DFT results

compound	symmetry	method	remark	result
NbV₂Al₂	C2/m, no. 12	DFT (r2SCAN)	-	mean imaginary dielectric constant ε₂ due to interband transitions at wavelengths of 800 to 2500 nm 45
Y₂Ni₅Zn₅	Pmmm, no. 47	DFT (r2SCAN)	-	imaginary part of the interband dielectric function at 0.5 eV 83; imaginary part of the interband dielectric function at 0.75 eV 47; imaginary part of the interband dielectric function at 1 eV 35; imaginary part of the interband dielectric function at 1.25 eV 25; imaginary part of the interband dielectric function at 1.5 eV 18; imaginary part of the interband dielectric function at 2 eV 11
Sr₂CaPd₄Bi₃	P4̄m2, no. 115	r²SCAN+rVV10	-	imaginary part of the interband dielectric function at 0.5 eV 51; imaginary part of the interband dielectric function at 0.75 eV 36; imaginary part of the interband dielectric function at 1 eV 19; imaginary part of the interband dielectric function at 1.25 eV 14; imaginary part of the interband dielectric function at 1.5 eV 17; imaginary part of the interband dielectric function at 2 eV 11
Ba₈Fe₈O₂₁	P1, no. 1	r²SCAN+U	-	E_form -2.3 eV atom⁻¹
La3Ir3O11	Pn-3	hybrid DFT (HSE06)	-	calculated E_g (one spin channel) 0.88 eV
C₁₆H₁₈OS	P1̄, no. 2	r²SCAN+rVV10	-	average Bader volume of C 9.6 Å3; average Bader volume of H 6.4 Å3; average Bader volume of O 17.9 Å3; average Bader volume of S 25.9 Å3
SrAg₆Sb₂	P4/mmm, no. 123	DFT (r2SCAN)	-	σ_abs/V for a small spherical nanoparticle in water at λ = 400–700 nm 16 μm²/μm³; σ_abs/V for a small spherical nanoparticle in water at λ = 700–1350 nm 10 μm²/μm³
C11H10N2O2	P21	r²SCAN+rVV10	-	minimum H–N interatomic distance 1.04 Å; minimum C–H interatomic distance 1.08 Å; minimum C–O interatomic distance 1.22 Å; C–C nearest-neighbor distance 1.35 Å; minimum C–N interatomic distance 1.37 Å
Ba₃Si₄As₆	P2₁/m, no. 11	hybrid DFT (HSE06)	-	calculated energy band gap 0.9 eV
TaNbAu₂	Cmm2, no. 35	DFT (r2SCAN)	metallic, and in good metals electrons carry most of the heat	K/G 5.43; compressional wave velocity 3.75 km s⁻¹; speed of sound (transverse waves) 1.44 km s⁻¹; average elastic wave velocity v_m 1.64 km s⁻¹; Debye characteristic temperature 187 K; theoretical minimum κ_L 0.54 W/(m·K)
Na₂CaP₄O₁₂	P4/nbm, no. 125	DFT (r2SCAN)	-	bulk modulus B_0 69 GPa
LaCo₆As₄	P6̄m2, no. 187	DFT (r2SCAN)	-	average Bader volume of La 18.7 Å3; average Bader volume of Co 11.6 Å3; average Bader volume of As 16.7 Å3